DFT results

methylated amorphous SiO₂ as a model for SiOCH, with 2.8 Si–CH₃ nm⁻² and 1.4 OH nm⁻², reaction Mo(cht)(CO)3 → Mo(cht)(CO)2* + CO (Mo(cht)(CO)3 = tricarbonyl(cycloheptatriene)molybdenum), 1.45 nm² periodic slab model | HSE06-D3(BJ)//r²SCAN+rVV10 (remark: r2SCAN+rVV10 missed its lab check on barriers; one patch of a glass that a learned potential made; the slab may have a lower form) | activation energy Ea referenced to the adsorbed state 1.79 eV | ETS − E(separated reactants) 0.89 eV
Si(100)-(2×1), with one OH and one H on each dimer, and every OH on the same side of the row, reaction O-H* + SiCl4 → O-SiCl3* + HCl (first ligand exchange), 1.18 nm² cell | rev-vdW-DF2//r²SCAN+rVV10 (remark: r2SCAN+rVV10 missed its lab check on barriers) | forward barrier from the adsorbed state 0.51 eV | relative energy of the TS (separated reactants = 0) 0.15 eV | reverse barrier from the adsorbed products 0.87 eV | effective barrier with desorption included (largest climb from any state to a later one along the reaction path) 0.51 eV